Relaxed structures from a DFT study of the etch step Br2(g) → Br (on 1 O) + Br (on 3 Y) (Br2 breaking its Br-Br bond) on bare bixbyite Y2O3(111)

They can include metastable forms, forms that only their symmetry keeps from distorting, and reference structures, such as a clean host or a free molecule. Many lattices were held, and may come from another functional. Learned potentials proposed many of the starting structures, and made any amorphous part.

A slab (2 Br, 72 O and 48 Y atoms), relaxed in r2SCAN+rVV10 with the first 40 atoms held:
122
Lattice="14.9658 0 0 -7.4829 12.9608 0 0 0 25" pbc="T T F"
O -0.028 6.558 6
O -1.793 9.699 6
O 1.81 9.658 6.001
O 3.585 6.307 6.317
O -3.818 6.697 6.316
O 0.222 12.912 6.317
O 9.199 3.11 6.449
O 7.665 6.412 6.45
O 10.955 0.029 6.457
O 5.573 3.434 6.451
O 2.027 3.454 6.459
O 9.457 9.473 6.458
Y -0.003 8.639 6.75
Y 7.278 2.026 6.811
Y 9.565 5.29 6.811
Y 5.596 5.64 6.811
Y -1.866 5.791 6.893
Y 3.394 8.45 6.894
Y -1.538 11.675 6.894
Y 11.103 2.109 7.04
Y 3.754 2.286 7.041
Y 1.62 5.534 7.039
Y 7.582 8.562 7.041
Y -3.504 8.785 7.039
Y 1.873 11.597 7.039
Y 0.318 2.337 7.259
Y -5.621 11.512 7.259
Y 5.294 12.068 7.259
O 1.976 0.774 7.368
O 13.301 1.325 7.368
O 7.161 10.857 7.368
O 5.379 0.816 7.641
O 11.563 4.25 7.64
O 5.496 7.889 7.642
O -0.355 4.382 7.806
O 3.86 10.463 7.806
O -3.515 11.071 7.805
O -1.696 7.598 8.076
O 1.743 7.694 8.076
O -0.058 10.624 8.076
O 7.549 2.284 8.993
O 5.676 5.262 8.987
O 9.2 5.401 8.979
O 10.993 1.905 9.22
O 3.648 2.487 9.226
O 7.817 8.569 9.214
O 0.288 2.113 9.449
O 2.01 5.134 9.367
O -4.064 8.647 9.352
O -5.808 11.659 9.436
O 2.029 12.139 9.361
O 5.512 12.157 9.439
Y 2.138 0.881 9.835
Y 5.598 1.314 9.837
Y 11.018 4.164 9.804
Y 5.847 7.464 9.813
Y 7.169 10.671 9.831
Y 13.123 1.399 9.873
Y -0.003 4.326 10.02
Y 7.486 4.325 10.023
Y -3.759 10.795 10.01
Y 3.733 10.8 10.025
Y 9.106 1.178 10.242
Y 3.94 4.487 10.21
Y 1.824 7.264 10.217
Y 9.376 7.3 10.232
Y -2.149 7.754 10.194
Y 0.3 10.907 10.196
O -0.29 6.539 10.607
O 1.992 9.455 10.63
O -1.722 9.934 10.568
O -2.012 3.518 10.685
O 5.451 9.462 10.674
O -3.44 12.941 10.681
O 11.325 6.153 10.826
O 3.957 6.742 10.82
O 7.171 0.049 10.878
O 5.786 3.218 11.124
O 9.289 3.395 11.078
O 7.398 6.355 11.07
O 13.175 0.947 12.002
O 1.697 1.051 11.962
O 7.544 10.98 11.956
O 0.355 4.267 12.238
O -3.992 10.54 12.229
O 3.642 11.175 12.209
O 9.438 0.864 12.411
O 3.393 4.395 12.402
O 9.576 7.829 12.404
O 0.238 10.659 12.526
O 1.656 7.349 12.708
O -1.998 7.858 12.663
Y -0.32 6.316 12.79
Y -1.909 10.067 12.754
Y 2.199 9.615 12.881
Y -1.619 3.099 12.996
Y 11.21 6.37 13
Y 3.827 6.584 12.996
Y 5.619 10.019 12.989
Y -3.971 12.824 13.001
Y 0.049 12.779 13.086
Y 1.83 2.845 13.155
Y 9.493 3.035 13.229
Y 5.25 3.438 13.22
Y 7.676 6.627 13.237
Y 9.014 9.936 13.156
Y 14.951 0.002 13.281
Y 11.509 0.14 13.284
O -2.038 5.188 13.572
O 9.385 5.214 13.607
O 5.731 5.557 13.605
O 4.029 8.631 13.556
O -1.947 12.131 13.565
O 7.258 8.693 13.726
O 3.787 1.959 13.758
O 7.282 2.224 13.766
O 11.404 2.357 13.765
O 0.018 2.081 14.048
O -5.685 11.917 14.032
O 5.699 11.93 14.048
Br 1.941 11.744 15.138
Br 7.171 2.368 15.605

A slab (2 Br, 72 O and 48 Y atoms), relaxed in r2SCAN+rVV10 with the first 40 atoms held:
122
Lattice="14.9658 0 0 -7.4829 12.9608 0 0 0 25" pbc="T T F"
O -0.028 6.558 6
O -1.793 9.699 6
O 1.81 9.658 6.001
O 3.585 6.307 6.317
O -3.818 6.697 6.316
O 0.222 12.912 6.317
O 9.199 3.11 6.449
O 7.665 6.412 6.45
O 10.955 0.029 6.457
O 5.573 3.434 6.451
O 2.027 3.454 6.459
O 9.457 9.473 6.458
Y -0.003 8.639 6.75
Y 7.278 2.026 6.811
Y 9.565 5.29 6.811
Y 5.596 5.64 6.811
Y -1.866 5.791 6.893
Y 3.394 8.45 6.894
Y -1.538 11.675 6.894
Y 11.103 2.109 7.04
Y 3.754 2.286 7.041
Y 1.62 5.534 7.039
Y 7.582 8.562 7.041
Y -3.504 8.785 7.039
Y 1.873 11.597 7.039
Y 0.318 2.337 7.259
Y -5.621 11.512 7.259
Y 5.294 12.068 7.259
O 1.976 0.774 7.368
O 13.301 1.325 7.368
O 7.161 10.857 7.368
O 5.379 0.816 7.641
O 11.563 4.25 7.64
O 5.496 7.889 7.642
O -0.355 4.382 7.806
O 3.86 10.463 7.806
O -3.515 11.071 7.805
O -1.696 7.598 8.076
O 1.743 7.694 8.076
O -0.058 10.624 8.076
O 7.556 2.288 8.98
O 5.682 5.275 8.994
O 9.198 5.409 8.986
O 10.991 1.901 9.214
O 3.633 2.484 9.22
O 7.81 8.554 9.226
O 0.286 2.103 9.438
O 2.012 5.129 9.361
O -4.045 8.648 9.366
O -5.801 11.65 9.449
O 2.034 12.152 9.352
O 5.514 12.156 9.437
Y 5.576 1.332 9.804
Y 13.136 1.412 9.831
Y 11.019 4.16 9.812
Y 5.818 7.45 9.838
Y 7.174 10.664 9.835
Y 2.129 0.891 9.874
Y 0 4.323 10.025
Y 7.481 4.311 10.024
Y -3.739 10.796 10.02
Y 3.742 10.814 10.011
Y 9.113 1.186 10.232
Y 3.947 4.481 10.243
Y 1.809 7.242 10.196
Y 9.396 7.3 10.209
Y -2.107 7.745 10.216
Y 0.303 10.94 10.194
O -0.294 6.504 10.63
O 1.978 9.481 10.569
O -1.678 9.938 10.607
O -2.018 3.504 10.673
O 5.441 9.465 10.681
O -3.434 12.939 10.685
O 7.145 0.072 10.826
O 11.341 6.158 10.819
O 3.936 6.72 10.879
O 5.774 3.213 11.08
O 9.284 3.372 11.07
O 7.376 6.337 11.122
O 13.214 0.932 11.956
O 1.711 1.073 12.002
O 7.541 10.961 11.962
O 0.37 4.214 12.208
O -3.969 10.516 12.238
O 3.637 11.143 12.23
O 9.471 0.749 12.404
O 3.505 4.349 12.413
O 9.591 7.822 12.399
O 1.625 7.42 12.525
O -1.95 7.849 12.708
O 0.318 10.758 12.664
Y 2.185 9.575 12.755
Y -1.857 10.076 12.79
Y -0.259 6.244 12.88
Y 7.391 0.063 13.001
Y -1.62 3.081 12.988
Y 11.269 6.351 12.995
Y 5.604 9.984 13.002
Y -3.994 12.809 12.996
Y 3.556 6.523 13.086
Y 11.577 0.182 13.157
Y 9.38 2.996 13.237
Y 5.36 3.216 13.229
Y 7.835 6.693 13.218
Y 9.029 9.95 13.155
Y 0.005 0.007 13.281
Y 1.845 2.919 13.286
O 7.301 2.221 13.61
O -2.026 5.152 13.555
O 9.427 5.216 13.607
O 3.993 8.576 13.566
O -1.975 12.128 13.572
O 11.377 2.325 13.725
O 5.773 5.541 13.743
O 3.817 1.901 13.766
O 7.284 8.698 13.759
O -0.006 2.056 14.048
O -5.693 11.901 14.048
O 5.676 11.921 14.033
Br 1.707 5.407 15.137
Br 5.901 5.545 15.588
